Computed values

CdHgSe2(010) surface (Cm), film 8.7 angstroms in thickness by rev-vdW-DF2 -> ionization energy 5.51 eV
CsHgFCl2(010) surface (P2_1/m), film 4.5 angstroms in thickness by sX-LDA (remark: doubtful: the cells may differ in a second way, such as a distortion that only some of them made, so their differences needn't come from the stated change) -> ionization energy 7.62 eV
AgSbTe2 (Fd-3m), (110) surface, 12.0 Å film by HSE06 -> ionization energy 4.52 eV
KHBr2 (P63/mmc), (11-20) surface, 5.1 Å film by r2SCAN -> ionization energy 7.14 eV
LaCN2F, (110)-cut slab, ≈13-Å-thick layer, indices in the ordered crystal's lattice basis by PBEsol -> ionization energy 5.37 eV
PbO2(001) surface (Pnma), film 14.1 angstroms in thickness by PBEsol (remark: doubtful: the cells may differ in a second way, such as a distortion that only some of them made, so their differences needn't come from the stated change) -> ionization energy 7.89 eV
NaClF2(10-10) surface (R-3m), film 5.4 angstroms in thickness by HSE06 -> ionization energy 7.57 eV
InAlTe3(001) surface (P2_1/c), film 11.1 angstroms in thickness by HSE06 -> ionization energy 5.70 eV
AgPbAsS3 (P21/c), (001) surface, 7.2 Å film by HSE06 -> ionization energy 5.58 eV
MgY2Te4(010) surface (C2/m), film 6.4 angstroms in thickness by r2SCAN -> ionization energy 5.32 eV
InGaSSe, two-dimensional crystal by r2SCAN -> ionization energy 6.21 eV
MgBe2Se3(010) surface (Cc), film 17.3 angstroms in thickness by r2SCAN -> ionization energy 6.05 eV
VAlF5(001) surface (Immm), film 11.3 angstroms in thickness by r²SCAN+D3(BJ)-ATM -> ionization energy 6.05 eV
LiYbO2, (001)-cut slab, approximately 7 Å thick by r2SCAN (remark: 4f levels left out) -> ionization energy 4.76 eV
Fe2P2O7, (010)-cut slab, approximately 12 Å thick by HSE06 (remark: doubtful) -> ionization energy 5.87 eV
In4GaP5(100) surface (I-4), film 13.7 angstroms in thickness by r2SCAN -> ionization energy 4.76 eV